Computed values

According to r2SCAN meta-GGA, the (010) surface of Cu1 Ir2 Si3 Sr2 [Amm2, No. 38] (film thickness 4.2 Å) has an average DOS within approximately ±0.2 eV of the Fermi level of 0.356 states/eV per atom.

At the r2SCAN meta-GGA level, the (111) surface of B1 Ni6 Sn2 [Fm-3m, No. 225] (film thickness 8.7 Å) shows an average DOS within approximately ±0.2 eV of the Fermi level of 0.604 states/eV per atom.

According to GAM, the (11-20) surface of Ba2 Ga3 Si1 [P-6m2, No. 187] (film thickness 8.6 Å) has an average DOS within approximately ±0.2 eV of the Fermi level of 0.627 states/eV per atom.

According to GGA-PBEsol, the (110) surface of Al5 Co2 Ni2 Ru1 [P4mm, No. 99] (film thickness 6.2 Å) has an average DOS within approximately ±0.2 eV of the Fermi level of 0.566 states/eV per atom and a maximum local spin moment of 0.244 μB.

According to r2SCAN meta-GGA, the (010) surface of Co4 Pt3 Rh1 [C2/m, No. 12] (film thickness 5.3 Å) has an average DOS within approximately ±0.2 eV of the Fermi level of 0.839 states/eV per atom, a spin polarization near the Fermi level of -60.73 % and a maximum local spin moment of 2.256 μB.

According to r2SCAN meta-GGA, the (100) surface of Nb6 Ta1 [I4/mmm, No. 139] (film thickness 8.2 Å) has an average DOS within approximately ±0.2 eV of the Fermi level of 0.895 states/eV per atom.

At the HSE06 hybrid DFT level, the (10-11) surface of S2 Se1 Y4 [R-3m, No. 166] (film thickness 6.6 Å) shows an average DOS within approximately ±0.2 eV of the Fermi level of 0.641 states/eV per atom.

At the GGA-PBEsol level, the (110) surface of Sc1 Zn4 Zr5 [P4/mmm, No. 123] (film thickness 4.6 Å) shows an average DOS within approximately ±0.2 eV of the Fermi level of 1.544 states/eV per atom.

According to HSEsol, the (110) surface of MnFe3CoNi [P4mm] (6.9 Å film) has an average DOS within approximately ±0.2 eV of the Fermi level of 0.258 states/eV per atom, a spin polarization near the Fermi level of -25.66 % and a maximum local spin moment of 3.996 μB.

At the DFT-LDA level, the (110) surface of Co1 Fe1 [Pm-3m, No. 221] (film thickness 7.9 Å) shows an average DOS within approximately ±0.2 eV of the Fermi level of 0.770 states/eV per atom, a spin polarization near the Fermi level of -50.49 %, a maximum local spin moment of 2.757 μB, a MCA energy (positive for easy-axis anisotropy) of 0.044 meV/atom, a MAE per unit area of the film (positive for easy axis) of 0.527 mJ/m² and a local orbital moment on the most magnetic species of 0.064 μB.

At the GGA-PBEsol level, the (110) surface of Nb1 Pd1 Si1 [Pnma, No. 62] (film thickness 9.7 Å) shows an average DOS within approximately ±0.2 eV of the Fermi level of 0.674 states/eV per atom.

At the HISS+SOC level, a (110) film of Pd1 Pt1 Sc2 (~9 Å thick, outermost Pd replaced by Ni) shows an average DOS within approximately ±0.2 eV of the Fermi level of 0.419 states/eV per atom.

According to GGA-PBEsol, the (11-20) surface of θ-tantalum nitride [P-6m2, No. 187] (film thickness 7.3 Å) has an average DOS within approximately ±0.2 eV of the Fermi level of 0.538 states/eV per atom.

According to HSE12s, the (010) surface of Ca1 In2 Ni2 [C2/m, No. 12] (film thickness 7.9 Å) has an average DOS within approximately ±0.2 eV of the Fermi level of 0.461 states/eV per atom.

At the HSE06 hybrid DFT level, As4 La5 S1 [I4/mmm, No. 139] shows an average DOS within approximately ±0.2 eV of the Fermi level of 0.199 states/eV per atom.

At the GGA-PBEsol level, Hf2CuGa [Fm-3m] shows an average DOS within approximately ±0.2 eV of the Fermi level of 0.321 states/eV per atom and a mean Fermi velocity ⟨v_F⟩ of 3.217 10⁵ m/s.

At the DFT-LDA level, Ru3CoNiAl5 [P4mm] shows an average DOS within approximately ±0.2 eV of the Fermi level of 0.569 states/eV per atom.

According to r2SCAN+SOC, the (100) surface of Hf1 Nb2 Sn2 Zr1 [I4mm, No. 107] (film thickness 6.0 Å) has an average DOS within approximately ±0.2 eV of the Fermi level of 1.183 states/eV per atom.

At the r2SCAN meta-GGA level, the (10-11) surface of Ag2 Ca4 Ga1 [R-3m, No. 166] (film thickness 13.1 Å) shows an average DOS within approximately ±0.2 eV of the Fermi level of 0.522 states/eV per atom.

According to DFT-LDA, RhNi3 [Pm-3m] has an average DOS within approximately ±0.2 eV of the Fermi level of 1.932 states/eV per atom, a mean Fermi velocity ⟨v_F⟩ of 2.214 10⁵ m/s, a spin polarization near the Fermi level of -29.38 % and a maximum local spin moment of 0.534 μB.

According to HSE06 hybrid DFT, Ag1 Bi1 Sn1 [I4mm, No. 107] has an average DOS within approximately ±0.2 eV of the Fermi level of 0.351 states/eV per atom.

At the GGA-PBEsol level, a (100) film of Ag3 Au4 Pd1 (~10 Å slab cut parallel to the {110} planes of the tetragonal parent structure) shows an average DOS within approximately ±0.2 eV of the Fermi level of 0.276 states/eV per atom.

At the optPBE-vdW level, the (110) surface of Al2 Mg1 Pd1 Pt2 Zr3 [Amm2, No. 38] (film thickness 6.9 Å) shows an average DOS within approximately ±0.2 eV of the Fermi level of 0.799 states/eV per atom.

At the r2SCAN meta-GGA level, the (001) surface of Pt3Au2Cu4 [C2/m] (15.6 Å film) shows an average DOS within approximately ±0.2 eV of the Fermi level of 0.465 states/eV per atom.